First-principles data

## zinc-blende GaAs in F-43m, interstitial Fe, neutral, 2 unpaired electrons, 1e20 defects/cm³, 300 K, relaxation-time approximation
HSE06 (partly with r²SCAN force constants) + T-matrix and Boltzmann transport results
remark: the same calculation in r2SCAN missed its lab check; leaves out scattering by the defect's spin or reorientation
frequency up to which the spectral thermal conductivity integrates to 50% of κ_lat: 1.5 THz
phonon mean free path Λ corresponding to a normalized cumulative thermal conductivity of 50%: 220 nm

## BN in F-43m, F on N's site, neutral, 1e20 defects/cm³, 300 K, relaxation-time approximation
HSE06 (partly with r²SCAN force constants) + T-matrix and Boltzmann transport results
remark: the same calculation in r2SCAN missed its lab check; from a small supercell, whose images affect the defect strongly; rough, as a distortion around the defect is nearly unstable
frequency up to which the spectral thermal conductivity integrates to 50% of κ_lat: 10 THz
phonon mean free path Λ corresponding to a normalized cumulative thermal conductivity of 50%: 110 nm

## AlAs, Sb-for-Al substitution, +2 charge state, 1 × 10²⁰ defects per cm³, at 300 K within the relaxation time approximation, excluding scattering by free carriers
r²SCAN + T-matrix and Boltzmann transport results
remark: this method missed its lab check on dopants that give free carriers; the defect's scattering is probably a little low
frequency up to which the spectral thermal conductivity integrates to 50% of κ_lat: 1.7 THz
phonon mean free path Λ corresponding to a normalized cumulative thermal conductivity of 50%: 190 nm

## sapphire (Al2O3), Zn-for-Al substitution, -1 charge state, 1 × 10²⁰ defects per cm³, at 300 K within the relaxation time approximation, excluding scattering by free carriers
PBEsol (partly with r²SCAN force constants) + T-matrix and Boltzmann transport results
remark: the same calculation in r2SCAN missed its lab check on dopants that give free carriers; the defect's scattering is probably a little low
frequency up to which the spectral thermal conductivity integrates to 50% of κ_lat: 4.3 THz
phonon mean free path Λ corresponding to a normalized cumulative thermal conductivity of 50%: 41 nm

## zinc-blende SiC, Ca-for-Si substitution, charge state -1, 1 unpaired electron, free-carrier scattering neglected, defect concentration 1 × 10²⁰ cm⁻³, T = 300 K, RTA
PBEsol (partly with r²SCAN force constants) + T-matrix and Boltzmann transport results
remark: the same calculation in r2SCAN missed its lab check on dopants that give free carriers; the defect's scattering is probably a little low; leaves out scattering by the defect's spin or reorientation; may not be converged in the phonon mesh; from a small supercell, whose images affect the defect strongly; sensitive to a small gap between the defect's levels
frequency up to which the spectral thermal conductivity integrates to 50% of κ_lat: 4.0 THz
phonon mean free path Λ corresponding to a normalized cumulative thermal conductivity of 50%: 170 nm

## cubic BAs, interstitial Zn atom, +2 charge state, 1 × 10²⁰ defects per cm³, at 300 K within the relaxation time approximation, excluding scattering by free carriers
HSE06 (partly with r²SCAN force constants) + T-matrix and Boltzmann transport results
remark: the same calculation in r2SCAN missed its lab check on dopants that give free carriers
frequency up to which the spectral thermal conductivity integrates to 50% of κ_lat: 2.1 THz
phonon mean free path Λ corresponding to a normalized cumulative thermal conductivity of 50%: 710 nm

## C in Fd-3m, cubic, substitutional Co atom, +1 charge state, 1 × 10²⁰ defects per cm³, at 300 K within the relaxation time approximation, excluding scattering by free carriers
PBEsol (partly with r²SCAN force constants) + T-matrix and Boltzmann transport results
remark: the same calculation in r2SCAN missed its lab check on dopants that give free carriers; from a small supercell, whose images affect the defect strongly
frequency up to which the spectral thermal conductivity integrates to 50% of κ_lat: 9.7 THz
phonon mean free path Λ corresponding to a normalized cumulative thermal conductivity of 50%: 260 nm

## zinc-blende AlP, Sb-for-P substitution, neutral defects, 1 × 10²⁰ cm⁻³, 300 K, RTA
HSE06 (partly with r²SCAN force constants) + T-matrix and Boltzmann transport results
remark: the same calculation in r2SCAN missed its lab check
frequency up to which the spectral thermal conductivity integrates to 50% of κ_lat: 3.8 THz
phonon mean free path Λ corresponding to a normalized cumulative thermal conductivity of 50%: 85 nm

## ZnInGaO4 in R3m, Ti on In's site, ordered model, charge +1, no free-carrier scattering, 1e20 defects/cm³, 300 K, relaxation-time approximation
r²SCAN + T-matrix and Boltzmann transport results
remark: this method missed its lab check on dopants that give free carriers; the defect's scattering is probably a little low; the change in the bonds probably reaches beyond the atoms calculated; the real, disordered material conducts heat much less well
frequency up to which the spectral thermal conductivity integrates to 50% of κ_lat: 1.6 THz
phonon mean free path Λ corresponding to a normalized cumulative thermal conductivity of 50%: 230 nm

## AlN, interstitial Si atom, +4 charge state, 1 × 10²⁰ defects per cm³, at 300 K within the relaxation time approximation, excluding scattering by free carriers
HSE06 (partly with r²SCAN force constants) + T-matrix and Boltzmann transport results
remark: the same calculation in r2SCAN missed its lab check on dopants that give free carriers; the defect's scattering is probably a little low; rough, as an atom is too loosely held to be harmonic
frequency up to which the spectral thermal conductivity integrates to 50% of κ_lat: 3.3 THz
phonon mean free path Λ corresponding to a normalized cumulative thermal conductivity of 50%: 310 nm

## β-Si3N4, O-for-N substitution, RTA solution at T = 300 K, free-carrier scattering omitted, 1x10^20 defects per cm^3 at threefold-axis N sites (2c), net charge +1 each
r²SCAN + T-matrix and Boltzmann transport results
remark: this method missed its lab check on dopants that give free carriers; the defect's scattering is probably a little low; this method makes the pure crystal's conductivity far too high
frequency up to which the spectral thermal conductivity integrates to 50% of κ_lat: 4.7 THz
phonon mean free path Λ corresponding to a normalized cumulative thermal conductivity of 50%: 290 nm

## MgO in Fm-3m, Y on Mg's site, charge +1, no free-carrier scattering, 1e20 defects/cm³, 300 K, relaxation-time approximation
HSE06 (partly with r²SCAN force constants) + T-matrix and Boltzmann transport results
remark: the same calculation in r2SCAN missed its lab check on dopants that give free carriers; the defect's scattering is probably a little low
frequency up to which the spectral thermal conductivity integrates to 50% of κ_lat: 5.9 THz
phonon mean free path Λ corresponding to a normalized cumulative thermal conductivity of 50%: 28 nm